Formula  Symmetry  System  Method  Remark  Result
Ba3As4  Fdd2  -  r²SCAN+rVV10  -  volume 32.7 Å^3/atom
monoclinic Co4Al13  C2/m  -  r²SCAN, from the Fermi surface  -  average plasma frequency ωp 2.24 eV
Y4CoGa12  Im-3m  interstitial Ne  DFT (r2SCAN)  with one Ga atom pushed out of its site  relaxation volume of one Ne interstitial 30.3 Å3
Ta3C  R-3m  -  DFT (r2SCAN)  -  magnetic moment per atom 0.00 μB/atom